Computed values

With scalar-relativistic ωB97M-V, we obtain for an isolated system of one neutral calcium atom and one neutral gold atom (ΔE = E$_{pair}$ − ΣE_atom, lowest electronic state identified) (remark: not checked against measurements) a two-body interaction energy at 0.7 Å separation of 696.0 eV, a two-body interaction energy at 0.8 Å separation of 410.9 eV, a two-body interaction energy at 0.9 Å separation of 250.4 eV, a two-body interaction energy at 1 Å separation of 157.3 eV, a two-body interaction energy at 1.1 Å separation of 100.9 eV and a two-body interaction energy at 1.2 Å separation of 65.34 eV. With scalar-relativistic MP2, we obtain for an isolated system of one neutral molybdenum atom and one neutral lanthanum atom (ΔE = E$_{pair}$ − ΣE_atom, lowest electronic state identified) (remark: not checked against measurements) a two-body interaction energy at 0.8 Å separation of 642.9 eV, a two-body interaction energy at 1 Å separation of 259.6 eV, a two-body interaction energy at 1.1 Å separation of 163.6 eV, a two-body interaction energy at 1.2 Å separation of 103.9 eV, a two-body interaction energy at 1.3 Å separation of 65.11 eV and a two-body interaction energy at 1.4 Å separation of 39.19 eV. Calculations on an isolated system of one neutral hydrogen atom and one neutral magnesium atom (ΔE = E$_{pair}$ − ΣE_atom, lowest electronic state identified) with scalar-relativistic r2SCAN (remark: not checked against measurements) yield a two-body interaction energy at 0.05 Å separation of 2541.0 eV, a two-body interaction energy at 0.07 Å separation of 1640.9 eV, a two-body interaction energy at 0.1 Å separation of 997.4 eV, a two-body interaction energy at 0.125 Å separation of 710.5 eV, a two-body interaction energy at 0.15 Å separation of 526.8 eV and a two-body interaction energy at 0.2 Å separation of 312.6 eV. With scalar-relativistic Hartree-Fock, we obtain for an isolated system of one neutral krypton atom and one neutral hafnium atom (ΔE = E$_{pair}$ − ΣE_atom, lowest electronic state identified) (remark: not checked against measurements) a two-body interaction energy at 0.35 Å separation of 8853.0 eV, a two-body interaction energy at 0.4 Å separation of 6039.0 eV, a two-body interaction energy at 0.45 Å separation of 4259.5 eV, a two-body interaction energy at 0.5 Å separation of 3065.8 eV, a two-body interaction energy at 0.6 Å separation of 1608.0 eV and a two-body interaction energy at 0.7 Å separation of 900.4 eV. With scalar-relativistic CCSD(T), we obtain for an isolated pair of neutral Cu and Zr atoms (lowest electronic state found, relative to the separate atoms) (remark: not checked against measurements; less sure, as one determinant describes the pair poorly) a two-body interaction energy at 1 Å separation of 114.5 eV, a two-body interaction energy at 1.1 Å separation of 71.53 eV, a two-body interaction energy at 1.2 Å separation of 44.81 eV, a two-body interaction energy at 1.3 Å separation of 28.01 eV, a two-body interaction energy at 1.4 Å separation of 17.45 eV and a two-body interaction energy at 1.5 Å separation of 10.81 eV. Calculations on an isolated system of one neutral palladium atom and one neutral osmium atom (ΔE = E$_{pair}$ − ΣE_atom, lowest electronic state identified) with scalar-relativistic CCSD(T) (remark: not checked against measurements; lacks spin-orbit coupling, which matters here; less sure, as one determinant describes the pair poorly) yield a two-body interaction energy at 1.8 Å separation of 3.684 eV. With scalar-relativistic r2SCAN, we obtain for an isolated system of one neutral sodium atom and one neutral scandium atom (ΔE = E$_{pair}$ − ΣE_atom, lowest electronic state identified) (remark: not checked against measurements) a two-body interaction energy at 0.125 Å separation of 11453.5 eV, a two-body interaction energy at 0.15 Å separation of 8350.7 eV, a two-body interaction energy at 0.2 Å separation of 4809.9 eV, a two-body interaction energy at 0.25 Å separation of 3007.9 eV, a two-body interaction energy at 0.3 Å separation of 2022.1 eV and a two-body interaction energy at 0.35 Å separation of 1442.9 eV. With scalar-relativistic PBE0, we obtain for an isolated system of one neutral hydrogen atom and one neutral strontium atom (ΔE = E$_{pair}$ − ΣE_atom, lowest electronic state identified) (remark: not checked against measurements) a two-body interaction energy at 1.2 Å separation of 4.926 eV, a two-body interaction energy at 1.3 Å separation of 2.886 eV, a two-body interaction energy at 1.4 Å separation of 1.391 eV, a two-body interaction energy at 1.5 Å separation of 0.298 eV and a two-body interaction energy at 1.6 Å separation of -0.490 eV. With scalar-relativistic MP2, we obtain for an isolated pair of neutral Al and Nb atoms (lowest electronic state found, relative to the separate atoms) (remark: not checked against measurements) a two-body interaction energy at 1.4 Å separation of 18.45 eV, a two-body interaction energy at 1.6 Å separation of 7.419 eV, a two-body interaction energy at 2 Å separation of 0.009 eV, a two-body interaction energy at 2.2 Å separation of -1.472 eV and a two-body interaction energy at 2.4 Å separation of -1.992 eV. Calculations on an isolated system of one neutral tin atom and one neutral gold atom (ΔE = E$_{pair}$ − ΣE_atom, lowest electronic state identified) with scalar-relativistic Hartree-Fock (remark: not checked against measurements) yield a two-body interaction energy at 1.5 Å separation of 38.20 eV, a two-body interaction energy at 1.6 Å separation of 24.52 eV, a two-body interaction energy at 1.8 Å separation of 9.468 eV, a two-body interaction energy at 2 Å separation of 2.966 eV, a two-body interaction energy at 2.2 Å separation of 0.260 eV and a two-body interaction energy at 2.4 Å separation of -0.757 eV. With scalar-relativistic r2SCAN, we obtain for an isolated system of one neutral nitrogen atom and one neutral gallium atom (ΔE = E$_{pair}$ − ΣE_atom, lowest electronic state identified) (remark: not checked against measurements) a two-body interaction energy at 0.4 Å separation of 860.4 eV, a two-body interaction energy at 0.45 Å separation of 602.8 eV, a two-body interaction energy at 0.5 Å separation of 430.6 eV, a two-body interaction energy at 0.6 Å separation of 233.1 eV, a two-body interaction energy at 0.7 Å separation of 134.8 eV and a two-body interaction energy at 0.8 Å separation of 80.94 eV. Calculations on an isolated system of one neutral arsenic atom and one neutral tin atom (ΔE = E$_{pair}$ − ΣE_atom, lowest electronic state identified) with scalar-relativistic CCSD(T) (remark: not checked against measurements) yield a two-body interaction energy at 0.8 Å separation of 493.0 eV, a two-body interaction energy at 0.9 Å separation of 300.0 eV, a two-body interaction energy at 1 Å separation of 184.1 eV, a two-body interaction energy at 1.1 Å separation of 115.2 eV, a two-body interaction energy at 1.2 Å separation of 73.47 eV and a two-body interaction energy at 1.3 Å separation of 47.33 eV.